Compound  System  Theory  Remark  Zn 1s binding energy shift in the initial-state approximation, relative to the Zn mean in the pristine film [eV]  Initial-state contribution to the Zn 1s binding energy shift, referenced to the same atom with no defect present [eV]
amorphous InGaZnO₄ (a-InGaZnO₄)  Zn atom (bonded to 5 O; 3.31 Å from the defect) at an O vacancy holding one H (charge +1; as H on metal; the missing O was bonded to 2 Ga and 1 Zn; nearest metals Ga at 1.9 Å, Zn at 2.4 Å, Ga at 2.9 Å, Ga at 3.0 Å and In at 3.5 Å)  r2SCAN meta-GGA  not checked against measurements; a learned potential made the glass; without the cell's charged background, about 0.2 eV higher per unit of positive charge; with the core hole its sign may differ  -0.39  -0.04